Simulation summary

Lu7Pd2Te2 (Imm2) was studied in r2SCAN meta-GGA, where its bulk modulus equals 70 GPa.
Nb4GaC2N (P-6m2) was studied in r2SCAN meta-GGA, where its states at the Fermi level equals 0.43 per eV per atom.
Within r2SCAN meta-GGA, MgIn3Sn (P2_1/c) is found to have a volume of 25.6 Å³ per atom.
Within r2SCAN meta-GGA, NbCo2Rh (P4/mmm) is found to have a volume of 13.0 Å³ per atom.
Within r2SCAN+rVV10 shifted to the HSE06 gap, KVS2 (C2/c) is found to have a refractive index at long wavelengths of 2.37, an electronic permittivity of 5.60, a refractive index at 589 nm of 3.08, a birefringence at long wavelengths of 0.822, a birefringence at 589 nm of 1.731 and an onset of direct absorption at 1 per μm of 1.96 eV.
BaAu4In (C2/m) was studied in r2SCAN meta-GGA, where its quadrupole coupling size (In) equals 99.2 MHz and its highest NQR line (In) equals 15.9 MHz.
YAgP2S6 (P-31c) was studied in r2SCAN+rVV10, where its elastic constant (C11) equals 76.9 GPa, its elastic constant (C12) equals 34.4 GPa, its elastic constant (C13) equals 9.9 GPa, its elastic constant (C33) equals 29.6 GPa, its elastic constant (C44) equals 9.4 GPa and its elastic constant (C15) equals -3.2 GPa.
Within r2SCAN meta-GGA, YNi4Si (Cmmm) is found to have a bulk modulus of 169 GPa.